Calculated properties

Crystal  Space group  Method  Result
YHf3Pd12  P4/mmm  DFT (r2SCAN)  4d-projected local density of states at the Fermi level per eV per yttrium atom 0.10; 5d-projected local density of states at the Fermi level per eV per hafnium atom 0.13; 4d-projected local density of states at the Fermi level per eV per palladium atom 0.017
Nb3Be3Ga2  Cmcm  DFT (r2SCAN)  4d-projected local density of states at the Fermi level per eV per niobium atom 0.59; 4s-projected local density of states at the Fermi level per eV per gallium atom 0.004; 4p-projected local density of states at the Fermi level per eV per gallium atom 0.068
SrCa5Mn4Ga2O16  Pm  r2SCAN+U  4d-projected local density of states at the Fermi level per eV per strontium atom 0.004; 3d-projected local density of states at the Fermi level per eV per calcium atom 0.004; 3d-projected local density of states at the Fermi level per eV per manganese atom 0.37; 4s-projected local density of states at the Fermi level per eV per gallium atom 0.004; 4p-projected local density of states at the Fermi level per eV per gallium atom 0.009; 2p-projected local density of states at the Fermi level per eV per oxygen atom 0.063
EuPdTeO6  P312  DFT (r2SCAN)  5d-projected local density of states at the Fermi level per eV per europium atom 0.042; 4f-projected local density of states at the Fermi level per eV per europium atom 2.31; 4d-projected local density of states at the Fermi level per eV per palladium atom 0.65; 5s-projected local density of states at the Fermi level per eV per tellurium atom 0.003; 5p-projected local density of states at the Fermi level per eV per tellurium atom 0.018; 2p-projected local density of states at the Fermi level per eV per oxygen atom 0.14